DFT results

crystal	symmetry	method	result
Y4N3	I4/mmm	r2SCAN meta-GGA	Bader volume averaged over Y sites 15.8 Å^3; Bader volume averaged over N sites 16.7 Å^3
CaTaBO5	C2/c	r2SCAN meta-GGA	Bader volume averaged over Ca sites 11.8 Å^3; Bader volume averaged over Ta sites 8.8 Å^3; Bader volume averaged over B sites 1.3 Å^3; Bader volume averaged over O sites 13.3 Å^3
K3CoH6	Pnma	r2SCAN meta-GGA	Bader volume averaged over K sites 22.1 Å^3; Bader volume averaged over Co sites 11.8 Å^3; Bader volume averaged over H sites 11.3 Å^3
BaSn5Te6	C2/m	r2SCAN+rVV10	Bader volume averaged over Ba sites 28.0 Å^3; Bader volume averaged over Sn sites 26.7 Å^3; Bader volume averaged over Te sites 40.7 Å^3
Ag2Au4Ga3	Cmce	r2SCAN meta-GGA	Bader volume averaged over Ag sites 18.4 Å^3; Bader volume averaged over Au sites 21.2 Å^3; Bader volume averaged over Ga sites 13.9 Å^3
PbIn2ThBr8	P2/m	r2SCAN+rVV10	Bader volume averaged over Pb sites 26.1 Å^3; Bader volume averaged over In sites 32.2 Å^3; Bader volume averaged over Th sites 21.5 Å^3; Bader volume averaged over Br sites 40.9 Å^3
Li2AgF6	P42/mnm	r2SCAN meta-GGA	Bader volume averaged over Li sites 2.9 Å^3; Bader volume averaged over Ag sites 11.0 Å^3; Bader volume averaged over F sites 14.0 Å^3
CsAgCo2Cl6	C2/c	r2SCAN+U+rVV10	Bader volume averaged over Cs sites 36.7 Å^3; Bader volume averaged over Ag sites 20.5 Å^3; Bader volume averaged over Co sites 13.0 Å^3; Bader volume averaged over Cl sites 31.3 Å^3
RaSbO2Br	Cmcm	r2SCAN meta-GGA	Bader volume averaged over Ra sites 29.2 Å^3; Bader volume averaged over Sb sites 21.8 Å^3; Bader volume averaged over O sites 15.4 Å^3; Bader volume averaged over Br sites 37.8 Å^3
La6Ir3Au2	C2/m	r2SCAN meta-GGA	Bader volume averaged over La sites 26.5 Å^3; Bader volume averaged over Ir sites 33.6 Å^3; Bader volume averaged over Au sites 37.8 Å^3
YRh2Si4	Pnma	r2SCAN meta-GGA	Bader volume averaged over Y sites 13.8 Å^3; Bader volume averaged over Rh sites 19.1 Å^3; Bader volume averaged over Si sites 14.1 Å^3
CeIrI	P-3m1	r2SCAN+rVV10	Bader volume averaged over Ce sites 21.2 Å^3; Bader volume averaged over Ir sites 23.6 Å^3; Bader volume averaged over I sites 48.0 Å^3